{"compound": "Al3N4Ti", "space_group": "I4/mmm", "method": "DFT (LDA)", "average DOS within approximately ±0.4 eV of the Fermi level [states/eV per atom]": 0.272}
{"compound": "Al5Ni2Pt2Ru", "space_group": "P4mm", "system": "Sn_Al center (site 2 of 5), 10% Sn", "method": "DFT (r2SCAN)", "average DOS within approximately ±0.4 eV of the Fermi level [states/eV per atom]": 0.368}
{"compound": "MgGa", "space_group": "Cmcm", "method": "DFT (r2SCAN)", "average DOS within approximately ±0.4 eV of the Fermi level [states/eV per atom]": 0.278}
{"compound": "BGaIn2Sb4", "space_group": "Pmm2", "method": "DFT (PBEsol)", "average DOS within approximately ±0.4 eV of the Fermi level [states/eV per atom]": 0.099}
{"compound": "TaPd2", "space_group": "Immm", "system": "Cr substituting for Pd, 1 in 18", "method": "DFT (PBEsol)", "average DOS within approximately ±0.4 eV of the Fermi level [states/eV per atom]": 0.637, "spin polarization near the Fermi level [%]": -3.48, "cell spin magnetic moment [Bohr magnetons]": 3.232, "maximum atom-resolved spin moment [Bohr magnetons]": 2.804}
{"compound": "N4OTi8", "space_group": "P-4m2", "system": "Cl_N center (site 2 of 3), 1 in 8", "method": "AM05+U", "average DOS within approximately ±0.4 eV of the Fermi level [states/eV per atom]": 0.616}
{"compound": "LaNiRhSn2", "space_group": "P4/nmm", "system": "Vac_Rh^{0} center, 30-atom cell", "method": "DFT (PBEsol)", "average DOS within approximately ±0.4 eV of the Fermi level [states/eV per atom]": 0.601}
{"compound": "AlC2GaLu2", "space_group": "Pm", "method": "optB88-vdW", "average DOS within approximately ±0.4 eV of the Fermi level [states/eV per atom]": 0.123}
{"compound": "hexagonal Pd2Ge", "space_group": "P-62m", "method": "SCAN", "average DOS within approximately ±0.4 eV of the Fermi level [states/eV per atom]": 0.241}
{"compound": "MoTa2V3", "space_group": "R-3m", "system": "Cr_V center, 1 in 12", "method": "rMS-RPBEl", "remark": "doubtful: the average over energy may be far from the value at the Fermi level itself, and can even change the other way", "average DOS within approximately ±0.4 eV of the Fermi level [states/eV per atom]": 0.622}
{"compound": "K2TiNbO6", "space_group": "P4mm", "system": "neutral K vacancy (site 1 of 2), 30-atom cell", "method": "r2SCAN+D3(BJ)-ATM", "average DOS within approximately ±0.4 eV of the Fermi level [states/eV per atom]": 0.340, "spin polarization near the Fermi level [%]": -77.87, "cell spin magnetic moment [Bohr magnetons]": 3.977, "maximum atom-resolved spin moment [Bohr magnetons]": 0.549}
{"compound": "Sb4Ta5", "space_group": "I4/m", "system": "Ta_Sb^{0} center, 27-atom cell", "method": "HSEsol", "average DOS within approximately ±0.4 eV of the Fermi level [states/eV per atom]": 0.397}
{"compound": "VMo3Ge5Si3", "space_group": "Pm", "method": "r2SCAN+SOC", "average DOS within approximately ±0.4 eV of the Fermi level [states/eV per atom]": 0.258}
{"compound": "Ge3Y5", "space_group": "Fmmm", "system": "In_Ge center (9-fold site), 1 in 12", "method": "DFT (LDA)", "average DOS within approximately ±0.4 eV of the Fermi level [states/eV per atom]": 0.998}
{"compound": "W4C3", "space_group": "I4/mmm", "system": "N substituting for C (site 2 of 2), 1 in 15", "method": "r2SCAN+SOC", "average DOS within approximately ±0.4 eV of the Fermi level [states/eV per atom]": 0.373}
{"compound": "Nb2Te", "space_group": "C2/m", "method": "BLYP", "average DOS within approximately ±0.4 eV of the Fermi level [states/eV per atom]": 0.653}
{"compound": "AuGa3Mg3Pd2", "space_group": "P-62m", "system": "Mg_Pd^{0} center, 27-atom cell", "method": "v2-sregTM", "remark": "doubtful", "average DOS within approximately ±0.4 eV of the Fermi level [states/eV per atom]": 0.300}
{"compound": "Ge2Hf3", "space_group": "P4/mbm", "system": "Ca_Hf center (4-fold site), 1 in 18", "method": "DFT (PBEsol)", "average DOS within approximately ±0.4 eV of the Fermi level [states/eV per atom]": 0.625}
{"compound": "P2SbSe3Y6", "space_group": "P-1", "system": "Br_P center, 1 in 6", "method": "DFT (LDA)", "average DOS within approximately ±0.4 eV of the Fermi level [states/eV per atom]": 0.377}
{"compound": "SrZn11", "space_group": "I41/amd", "method": "DFT (PBEsol)", "average DOS within approximately ±0.4 eV of the Fermi level [states/eV per atom]": 0.193}
{"compound": "Cu2Ga3Sc", "space_group": "P6/mmm", "method": "r2SCAN+SOC", "average DOS within approximately ±0.4 eV of the Fermi level [states/eV per atom]": 0.280}
{"compound": "T′-La2CuO4", "space_group": "I4/mmm", "system": "Eu substituting for La, 1 in 10", "method": "DFT (r2SCAN)", "average DOS within approximately ±0.4 eV of the Fermi level [states/eV per atom]": 0.195, "spin polarization near the Fermi level [%]": 37.03, "cell spin magnetic moment [Bohr magnetons]": 5.425, "maximum atom-resolved spin moment [Bohr magnetons]": 6.045}
{"compound": "ordered Sc5Sb1.5As1.5", "space_group": "P-62m", "system": "Sn_As center, 1 in 6", "method": "DFT (PBEsol)", "average DOS within approximately ±0.4 eV of the Fermi level [states/eV per atom]": 0.799}
{"compound": "Sr2CaPd4Sb3", "space_group": "P-4m2", "system": "neutral Pd vacancy (site 2 of 3), 30-atom cell", "method": "DFT (PBEsol)", "average DOS within approximately ±0.4 eV of the Fermi level [states/eV per atom]": 0.455}